Simulation summary

| Compound | System | Theory | Remark | C_Q (e²qQ/h) of ¹⁷O [MHz] | Asymmetry parameter η of the electric field gradient tensor |
|---|---|---|---|---|---|
| low-density amorphous InGaZnO4 (4.75 g/cm³) | O atom (bonded to 1 In and 2 Ga; 3.48 Å from the defect) at an O vacancy (charge 0; the missing O was bonded to 1 In and 1 Ga; nearest metals In at 1.6 Å, Ga at 1.6 Å, In at 3.2 Å, Zn at 3.6 Å and Ga at 3.8 Å) | r2SCAN | such values missed their lab check; a learned potential made the glass | 5.58 | 0.33 |